beta-Ga₂O₃, S_O, defect charge +2, O site with CN = 3, host d(O–Ga) = 1.84–1.94 Å by DFT-r2SCAN (remark: such values missed their lab check, which had only other elements) => initial-state chemical shift of the gallium 2p binding energy for one atom 4.3 Å from the centre of the defect, referenced to the perfect lattice 1.09 eV
hexagonal GaN, Nᵢ, net charge -1 e by DFT-r2SCAN (remark: such values missed their lab check, which had only other elements) => initial-state E_B(defective) − E_B(pristine) for Ga 2p, averaged over 2 atoms 1.8 Å from the defect center -0.70 eV, initial-state chemical shift of the gallium 2p binding energy for one atom 2.3 Å from the centre of the defect, referenced to the perfect lattice -0.61 eV, initial-state chemical shift of the gallium 2p binding energy for one atom 2.6 Å from the centre of the defect, referenced to the perfect lattice -0.84 eV, initial-state chemical shift of the gallium 2p binding energy for one atom 2.8 Å from the centre of the defect, referenced to the perfect lattice -0.85 eV, initial-state chemical shift of the gallium 2p binding energy for one atom 3.2 Å from the centre of the defect, referenced to the perfect lattice -0.28 eV
InGaZnO4 (space group P2/m), Sb on Ga's site, Ga and Zn ordered in rows, charge +2 by DFT-r2SCAN (remark: such values missed their lab check, which had only other elements) => initial-state chemical shift of the gallium 2p binding energy for one atom 3.2 Å from the centre of the defect, referenced to the perfect lattice 1.06 eV, initial-state E_B(defective) − E_B(pristine) for Zn 2p, averaged over 2 atoms 3.3 Å from the defect center 1.04 eV, initial-state E_B(defective) − E_B(pristine) for Ga 2p, averaged over 2 atoms 3.4 Å from the defect center 0.81 eV, initial-state E_B(defective) − E_B(pristine) for Zn 2p, averaged over 4 atoms 3.4 Å from the defect center 0.77 eV, initial-state chemical shift of the indium 3d binding energy for one atom 3.7 Å from the centre of the defect, referenced to the perfect lattice 0.65 eV